Simulation summary

Al2 In6 N5 P3 (space group Cm, monoclinic) / LDA / density of states within about 0.4 eV of the Fermi energy: 0.040 states/eV per atom
Al4 Ca2 Cu1 Pd1 (space group Amm2, orthorhombic), (0 1 0) slab, 6.2 Å thick film / r2SCAN+SOC / electron work function: 3.65 eV
MoIrCo3Ni3 (space group P-4m2), Pt substituting for Ni (next to 4 Co, 4 Ir and 4 Ni), 1 in 12 / PET-OMat-S (machine-learned potential) / energy of substitution: -0.05 eV
Al3 Ga1 N2 P2 (space group Cm, monoclinic), (0 1 0) slab, 6.9 Å thick film / MS-PBEl / IP: 5.31 eV